α-Al2O3 (R-3c, #167), vacancy–lanthanum defect pair (V_{Al}–La_{Al}), charge -3
functional: DFT (r2SCAN)
remark: such values missed their lab check, which had only other elements
initial-state Al 2p binding-energy shift from the perfect crystal (one atom 1.0 Å from the defect's centre): -1.16 eV
initial-state Al 2p binding-energy shift from the perfect crystal (one atom 5.1 Å from the defect's centre): -1.58 eV

wurtzite AlN (P6_3mc, #186), silicon–gallium defect pair (Si_{Al}–Ga_{Al}), charge +1
functional: DFT (r2SCAN)
remark: such values missed their lab check, which had only other elements
initial-state Al 2p binding-energy shift from the perfect crystal (one atom 2.6 Å from the defect's centre): 0.58 eV
initial-state Al 2p binding-energy shift from the perfect crystal (one atom 3.4 Å from the defect's centre): 0.60 eV
initial-state Al 2p binding-energy shift from the perfect crystal (one atom 3.5 Å from the defect's centre): 0.35 eV
initial-state Al 2p binding-energy shift from the perfect crystal (one atom 4.1 Å from the defect's centre, the lower in value of 2 sorts there): 0.31 eV
initial-state Al 2p binding-energy shift from the perfect crystal (mean over 3 atoms 4.1 Å from the defect's centre, the higher in value of 2 sorts there): 0.59 eV